First-principles data

r2SCAN+rVV10 gives C6H11N7O4 (P-1) an elastic constant (C24) of -3.4 GPa, an elastic constant (C25) of 1.2 GPa, an elastic constant (C26) of -7.6 GPa, an elastic constant (C34) of 4.8 GPa, an elastic constant (C35) of 7.1 GPa and an elastic constant (C36) of -7.1 GPa. r2SCAN+rVV10 gives IrTa2S6 (C2/m, No. 12) an elastic constant (C46) of 8.4 GPa. r2SCAN+rVV10 predicts that KIn(C2O4)2·4H2O (I41/a, No. 88) (remark: elastically unstable) has an elastic constant (C16) of 4.6 GPa. DFT (r2SCAN) predicts that InZnIr (Imma, No. 74) has an elastic constant (C11) of 292 GPa, an elastic constant (C12) of 93.5 GPa, an elastic constant (C13) of 88.7 GPa, an elastic constant (C22) of 174 GPa, an elastic constant (C23) of 117 GPa and an elastic constant (C33) of 163 GPa.